{"formula": "monoclinic FeCO3", "sg": "C2/c, #15", "case": "at 300 K", "xc": "r2SCAN+U", "phonon frequency below which 50% of the heat is carried [cm^-1]": 106, "phonon frequency below which 90% of the heat is carried [cm^-1]": 226}
{"formula": "monoclinic Cu2HgSiSe3S", "sg": "Cm, #8", "xc": "r²SCAN", "rate of change of the top mode's frequency with pressure [cm-1/GPa]": 8.0, "Grüneisen constant of the highest-frequency vibration": 1.19, "minimum Grüneisen coefficient of vibrational modes with wavenumbers of at least 50 cm-1": 0.6, "K [GPa]": 69}
{"formula": "orthorhombic Ba2NbN3", "sg": "Cmce, #64", "xc": "r²SCAN", "remark": "has imaginary modes; without LO-TO splitting", "maximum zone-center phonon frequency (no LO-TO splitting) [cm^-1]": 929}
{"formula": "rhombohedral CdAl4P4Se", "sg": "R3m, #160", "case": "holes in the valence band", "xc": "HSE06 with spin–orbit coupling", "thermoelectric power (TEP) at room temperature with doping of 1e+18 per cubic centimetre [μV/K]": 458, "thermoelectric power (TEP) at room temperature with doping of 1e+19 per cubic centimetre [μV/K]": 263, "thermoelectric power (TEP) at room temperature with doping of 1e+20 per cubic centimetre [μV/K]": 91, "thermoelectric power (TEP) at room temperature with doping of 1e+21 per cubic centimetre [μV/K]": 44}